{"compound": "Ca15 Sb16 Sc1 Sr8", "space_group": "Cm", "method": "DFT-HSE06", "calculated VBM–CBM gap [eV]": 0.53}
{"compound": "Bi1 I10 O30 Rb4 Y1", "space_group": "C2", "method": "r2SCANh", "calculated VBM–CBM gap [eV]": 4.38}
{"compound": "Sn2SeBr2", "space_group": "R-3m", "method": "evGW0", "calculated VBM–CBM gap [eV]": 1.59}
{"compound": "Cd2 S3 Zn1", "space_group": "Cmc21", "method": "G0W0 with spin-orbit coupling", "calculated VBM–CBM gap [eV]": 2.75}
{"compound": "Ca2 Cl5 Tl1", "space_group": "Cmcm", "method": "r2SCAN+rVV10", "calculated VBM–CBM gap [eV]": 4.82}
{"compound": "Bi1 I5 O15 Rb2", "space_group": "Aem2", "method": "r2SCANh", "calculated VBM–CBM gap [eV]": 4.26}
{"compound": "Ag1 Ca1 H6 Rh1", "space_group": "F-43m", "method": "DFT-HSE06", "calculated VBM–CBM gap [eV]": 3.35}
{"compound": "Al1 Ga1 Sr1 Te4", "space_group": "P4/nbm", "method": "G0W0 with spin-orbit coupling", "calculated VBM–CBM gap [eV]": 1.81}
{"compound": "MoPd3", "space_group": "R-3m", "method": "DFT-r2SCAN", "calculated VBM–CBM gap [eV]": 0.00}
{"compound": "Zr4Ga2S", "space_group": "Pbam", "method": "DFT-r2SCAN", "calculated VBM–CBM gap [eV]": 0.00}
{"compound": "O3 Pd1 S1", "space_group": "P21/m", "method": "DFT-HSE06", "calculated VBM–CBM gap [eV]": 2.38}
{"compound": "Ba3WO6", "space_group": "Fm-3m", "method": "DFT-r2SCAN", "calculated VBM–CBM gap [eV]": 3.14}